Simulation summary

Compound	Symmetry	System	Functional	Remark	Result
trigonal Y2HfN3	P-3m1	-	r²SCAN	-	magnetic moment 0.0 μB/atom
Li5TaO5	C2/m	Ge on Ta's site	the study of a defect (r²SCAN, along one configuration coordinate)	-	width of the defect's emission band at half its height, at 300 K 0.82 eV; defect's Huang-Rhys factor 22.6
orthorhombic Zr3GaC(0 1 0) surface	Cmcm	-	r²SCAN	on (010), next to Zr	energy of H2O's fragments side by side in r2SCAN -2.62 eV
tetragonal Ga2SiS	I-42d	-	r²SCAN+rVV10	-	density 3.89 g/cm³; energy above competing phases 55 meV/atom; cohesive energy 3.81 eV/atom
NaTmMo2O8	P4/nnc	(201) surface	r²SCAN	-	surface energy 0.5 J/m2
Zr5N2	C2/c	(21-1) surface	PBEsol	-	work function 3.2 eV
cubic ordered Mg0.125Zn0.875Se	F-43m	-	HSE06	-	magnetic moment 0.0 μB/atom
rhombohedral MgAg6Zn6(11-20) surface	R-3	-	r²SCAN	-	surface energy 1.0 J/m2